Formula & Space group & System & Functional & Remark & Result \\
\hline
rock salt-type Al0.83Sc0.17N:Y (8.33% of cations) & - & unstressed, disorder represented by a single Al36Sc8Y4N48 quasirandom cell & r2SCAN & not checked against measurements & unit-cell parameter a 4.224 Å \\
B-doped zinc-blende AlN (2.08% of cations replaced) & - & unstressed, disorder represented by a single Al47BN48 quasirandom cell & PBEsol & not checked against measurements & unit-cell parameter a 4.361 Å \\
zinc blende Al0.67Sc0.33N with P on 8.33% of the anion sites & - & stress-free, one quasi-random Al32Sc16P4N44 cell & PBEsol & not checked against measurements & unit-cell parameter a 4.611 Å \\
zinc blende AlN co-doped with 8.33% Ca and 4.17% V on the cation sites & - & unstressed, disorder represented by a single Al42Ca4V2N48 quasirandom cell & r2SCAN & not checked against measurements & unit-cell parameter a 4.446 Å \\
vacancy-compensated Zn-doped Pca2₁ ZrO2, Zn on 3.12% of cation sites and vacancies on 1.56% of O sites & - & unstressed, disorder represented by a single Zr31ZnO63 quasirandom cell & LDA & not checked against measurements & unit-cell parameter a 5.206 Å; lattice constant b 5.014 Å; cell parameter c 5.043 Å \\
wurtzite GaN with 12.5% Mg and 12.5% Zr on the cation sublattice & - & unstressed, disorder represented by a single Ga36Mg6Zr6N48 quasirandom cell & r2SCAN+rVV10 & not checked against measurements & unit-cell parameter a 3.262 Å; cell parameter c 5.195 Å \\
perovskite cell of 8 SrTiO3 units with 1 of its titanium atoms replaced by hafnium & - & stress-free, space group R3, pseudocubic axes a ≤ b ≤ c & LDA & not checked against measurements & cell parameter a 3.881 Å; lattice parameter b 3.881 Å; unit-cell edge length c 3.881 Å; volume per formula unit 58.45 Å3; average inter-octahedral bond angle at the shared anions 166.9 degrees; maximum deviation of the cell angles from 90° 0.2 degrees \\
wurtzite Al0.67Sc0.33N with 4.17% Si on the cation sublattice and 4.17% C on the anion sublattice & - & unstressed, disorder represented by a single Al30Sc16Si2C2N46 quasirandom cell & HSE06 & not checked against measurements & unit-cell parameter a 3.266 Å; cell parameter c 4.977 Å \\
180° polarization domain wall on (11-20) in wurtzite-structure Al0.417Ga0.583N & - & {11-20} inversion domain boundary, 240 sites, one random draw of the alloy disorder & r2SCAN+rVV10 & - & unit-cell edge a of a single domain 3.145 Å; single-domain lattice parameter c 5.099 Å \\
wurtzite GaN with 12.5% Li and 25% Ti on the cation sublattice & - & unstressed, disorder represented by a single Ga30Ti12Li6N48 quasirandom cell & r2SCAN+rVV10 & not checked against measurements & unit-cell parameter a 3.230 Å; cell parameter c 5.092 Å \\
ZrO2 (polar orthorhombic, No. 29) doped with In and Nb on 6.25% and 6.25% of the cation sites respectively & - & unstressed, disorder represented by a single Zr28In2Nb2O64 quasirandom cell & PBEsol & not checked against measurements & unit-cell parameter a 5.258 Å; lattice constant b 5.043 Å; cell parameter c 5.071 Å \\
cubic rocksalt (B1) GaN with magnesium and hafnium substituting 4.17% and 4.17% of the cations, respectively & - & unstressed, disorder represented by a single Ga44Mg2Hf2N48 quasirandom cell & LDA & not checked against measurements & unit-cell parameter a 4.206 Å \\
YZnSn2 & P4/nmm & - & r2SCAN & - & a-axis lattice constant 4.334 Å; cell parameter along the c axis 9.908 Å \\
the 180° domain wall on (010) in polar orthorhombic (Pca21) Hf0.821Ce0.179O2 & - & with the tetragonal pattern reversed and the polar layers in register, which is locally Pbca, one random arrangement of 168 sites & r2SCAN+rVV10 & - & unit-cell edge a of a single domain 5.285 Å; lattice constant b (of a single domain) 5.098 Å; single-domain lattice parameter c 5.134 Å \\
beryllium-substituted bulk Al0.75Sc0.25N in the graphite-like hexagonal phase (sheets held planar, 12.5% of cations substituted, compensated by removing 4.17% of the nitrogen) & - & unstressed, disorder represented by a single Al30Sc12Be6N46 quasirandom cell & LDA & not checked against measurements & unit-cell parameter a 3.350 Å; cell parameter c 4.168 Å \\
layered hexagonal (held flat) AlN with Zn on 8.33% of the cation sites and Hf on 8.33% of the cation sites & - & stress-free, one quasi-random Al40Zn4Hf4N48 cell & PBEsol & not checked against measurements & unit-cell parameter a 3.345 Å; cell parameter c 4.255 Å \\